{"formula": "NaYbSiO4", "sg": "Pnma", "xc": "r2SCAN shifted to the HSE06 gap", "static refractive index n(0)": 1.61, "high-frequency dielectric constant": 2.59, "refractive index at 589 nm": 1.62, "long-wavelength birefringence": 0.029, "refractive-index anisotropy at 589 nm": 0.031, "Abbe's number": 76}
{"formula": "atacamite (Cu2(OH)3Cl)", "xc": "r2SCAN shifted to the HSE06 gap", "static refractive index n(0)": 1.82, "high-frequency dielectric constant": 3.31, "refractive index at 589 nm": 1.86, "long-wavelength birefringence": 0.083, "refractive-index anisotropy at 589 nm": 0.100, "Abbe's number": 25, "expt.": "refractive index 1.86 (atacamite, at 589 nm, single value), size of the birefringence 0.047 (atacamite, single crystal, at 589 nm)"}
{"formula": "Ca2GeSe4", "sg": "P21", "xc": "r2SCAN+rVV10 shifted to the HSE06 gap", "static refractive index n(0)": 2.47, "high-frequency dielectric constant": 6.10, "refractive index at 589 nm": 2.66, "long-wavelength birefringence": 0.048, "refractive-index anisotropy at 589 nm": 0.063, "photon energy hν at the 1 per micron onset of direct absorption [eV]": 2.77}
{"formula": "rhombohedral K4Sm3BiS8", "sg": "R-3m, #166", "xc": "r2SCAN+rVV10 shifted to the HSE06 gap", "static refractive index n(0)": 2.28, "high-frequency dielectric constant": 5.21, "refractive index at 589 nm": 2.41, "long-wavelength birefringence": 0.150, "refractive-index anisotropy at 589 nm": 0.193, "Abbe's number": 13}